- Mo(CO)2(ads) → Mo(CO)(ads) + CO(ads) on N-covered Mo(321), initial N coverage 10.8 atoms nm⁻², surface cell area 1.11 nm²: RPBE//rev-vdW-DF2 (remark: the surface itself rearranges; the layer rearranges into a lower form than its reference; the layer has a lower arrangement that the search missed; the layer rearranges into a higher form than its reference, and a lower one may exist; the search may have missed a lower arrangement of the layer; only an estimate, as no saddle converged) reverse activation barrier from the separately adsorbed products 1.27 eV